DFT results

compound & case & theory & remark & log10 of the surface-layer thickness–diffusivity product for mass transport (δD, cm^3 s^-1), 100 °C, across [$\bar{1}$10], at exact stoichiometry & log10 of the surface-layer thickness–diffusivity product for mass transport (δD, cm^3 s^-1), 300 °C, across [$\bar{1}$10], at exact stoichiometry & log10 of the surface-layer thickness–diffusivity product for mass transport (δD, cm^3 s^-1), 400 °C, across [$\bar{1}$10], at exact stoichiometry \\
\hline
W_ad on Si/W-terminated C11b-WSi$_2$(110) & ideal, unreconstructed surface & PBEsol + transition-state theory with r2SCAN vibrations & the same calculation in r2SCAN missed its lab check on pure metals' adatoms; its lowest form is W on Si's site plus Si adatom; this ideal face wouldn't be stable in equilibrium; may not be converged with the cell's size & -64.1 & -45.1 & -39.9 \\